Simulation summary

PBE gives Ti3TaNb2C6 [P2/m] (shear strain of +1.5% between the [100] and [001] directions) a DOS within ~0.4 eV of EF of 0.303 states/eV per atom.
rev-vdW-DF2 gives Sn4Si4C5Ge3 [P3m1] a DOS within ~0.4 eV of EF of 0.189 states/eV per atom.
r2SCAN predicts that AlB2As3 [P-6m2] (at a pressure of 6 GPa) has a DOS within ~0.4 eV of EF of 0.244 states/eV per atom.
LAK predicts that Sn [P4/nmm] (+2% uniaxial strain along [001]) (remark: doubtful: it relaxed to a cell whose proportions differ from the given one's by over 8%) has a DOS within ~0.4 eV of EF of 0.589 states/eV per atom, a highest Gamma-point phonon wavenumber of the calculated cell of 96.00 cm^-1 and a uniaxial stress (tension positive) of 1.750 GPa.
RPBE predicts that klockmannite copper(II) selenide [P63/mmc] (at a pressure of 2.5 GPa) has a DOS within ~0.4 eV of EF of 0.319 states/eV per atom.
GFN1-xTB (tight binding) gives CaTi2O4 [Cmcm] ([010] axis strained uniaxially by +1.6%) a DOS within ~0.4 eV of EF of 0.747 states/eV per atom, an E_strain of 2.296 meV/atom and a uniaxial stress (tension positive) of 5.288 GPa.
r2SCAN+D3(BJ) predicts that NbWSe4 [P-3m1] has a DOS within ~0.4 eV of EF of 0.378 states/eV per atom.
PW91 gives RuCoIr2Si8 [P2/m] ([010] axis strained uniaxially by +3%) a DOS within ~0.4 eV of EF of 0.445 states/eV per atom.
revTPSS gives ordered TiSi0.5Ge1.5 [Pc] a DOS within ~0.4 eV of EF of 0.356 states/eV per atom.
MS2 predicts that Mo3O [P-31c] (at a pressure of 4.5 GPa) has a DOS within ~0.4 eV of EF of 0.772 states/eV per atom.
PBEsol predicts that ordered Si1.5Ge0.5C [Pmm2] has a DOS within ~0.4 eV of EF of 0.140 states/eV per atom.
rSCAN predicts that Al4HfZrC5 [R3m] (under biaxial strain of -2.4% in the (0001) plane) has a DOS within ~0.4 eV of EF of 0.139 states/eV per atom.
LDA gives GeSi7C7Sn [P3m1] (+1% uniaxial deformation along [0001], cell otherwise fixed) a DOS within ~0.4 eV of EF of 0.147 states/eV per atom, an E_strain of 1.580 meV/atom and a uniaxial stress (tension positive) of 4.356 GPa.
PBEsol predicts that ScBP2 [Amm2] (lattice fixed to that of ScBAs2) has a DOS within ~0.4 eV of EF of 0.264 states/eV per atom.
PBEsol predicts that Ni3GeSi2 [Pm] ([001] axis strained uniaxially by +2%) has a DOS within ~0.4 eV of EF of 0.308 states/eV per atom.
LDA gives Zr2TiSnTe8 [P2/m] (+3% uniaxial deformation along [100], cell otherwise fixed) a DOS within ~0.4 eV of EF of 0.444 states/eV per atom, an E_strain of 2.947 meV/atom and a uniaxial stress (tension positive) of 1.081 GPa.
r2SCAN+rVV10 predicts that In2AlB3P6 [P-6] (remark: doubtful) has a DOS within ~0.4 eV of EF of 0.061 states/eV per atom.
PBE gives MnFeNi2 [P4/mmm] (under biaxial strain of -1% in the (001) plane) a DOS within ~0.4 eV of EF of 0.880 states/eV per atom and a largest on-site spin moment of 3.141 μB.
PBE predicts that LiPbTiH6 [P42/mmc] has a DOS within ~0.4 eV of EF of 0.291 states/eV per atom and an energy per atom referenced to the F-43m atomic arrangement of 33.37 meV/atom.
r2SCAN predicts that TaAsO [P21/c] has a DOS within ~0.4 eV of EF of 0.338 states/eV per atom.
PBEsol predicts that Fe3Ni3O8 [Imm2] ([001] axis strained uniaxially by -0.8%) (remark: doubtful) has a DOS within ~0.4 eV of EF of 0.575 states/eV per atom, a spin polarization near the Fermi level of -85.80 %, a largest on-site spin moment of 3.113 μB, an E_strain of 0.233 meV/atom and a uniaxial stress (tension positive) of -1.177 GPa.
rSCAN gives CdMnPI [Cm] a DOS within ~0.4 eV of EF of 0.208 states/eV per atom and a largest on-site spin moment of 3.788 μB.
SCAN predicts that IrCrO4 [Cmmm] (remark: not the ground state) has a DOS within ~0.4 eV of EF of 0.365 states/eV per atom and a largest on-site spin moment of 2.413 μB.
r2SCAN+D4 predicts that ordered Sr0.25Ca0.75Si2 [C222] ([010] axis strained uniaxially by -1.2%) has a DOS within ~0.4 eV of EF of 0.261 states/eV per atom.